When subsurface interstitial F under the Mo(110) surface (the most weakly bound atom of an adsorbed layer of 5.3 F atoms/nm² (3 per cell), with the others left on the surface, most stable site 2.15 to 4.3 Å deep) is calculated with BEEF-vdW on rescaled rev-vdW-DF2 geometries (remark: the same calculation in rev-vdW-DF2 missed its lab check on pure metals), the energy relative to adsorbed F is 5.24 eV.
We ran LAK on r2SCAN+rVV10 geometries on 2H-WSe2 (P63/mmc) with a substitutional Ta_W density of 3.2×10²⁰ cm⁻³ (2% of the W sublattice) (layered crystal in bulk form, neutral dopant superlattice, r2SCAN+rVV10 cell parameters of the undoped host, SOC excluded) (remark: not checked against measurements; the sampled k-points may miss some valleys) and found that its hole Fermi energy measured down from the top of the valence band is 0.183 eV and its CBM position above E_F is 1.356 eV.
When an In atom (bonded to 4 O and 1 H; to 5 O without the defect; 2.19 Å from the defect) at an O vacancy holding two H (charge 0; as two H on metals; the missing O was bonded to 1 In, 1 Ga and 1 Zn; nearest metals Ga at 1.8 Å, Zn at 2.2 Å, In at 2.3 Å, Zn at 2.8 Å and Ga at 3.6 Å) in amorphous-phase InGaZnO4 is calculated with HSE06 on r2SCAN geometries (remark: such values missed their lab check, which had only other elements; a learned potential made the glass; includes a lasting rearrangement of the glass), the ¹¹⁵In quadrupole coupling C_Q (eQV_zz/h) is -386 MHz.
When gaseous Si(OEt)2 (name: diethoxosilicon) is calculated with ωB97M-V without VV10//ωB97X-D3(BJ), the electric dipole moment is 1.92 D.